DFT results

TaWO2Cl5 [Immm] by hybrid DFT (HSE06) => calculated band gap 0.0 eV
Si2O3Br2 [I4_1] by DFT (r2SCAN) => cell volume per atom 22 Å³/atom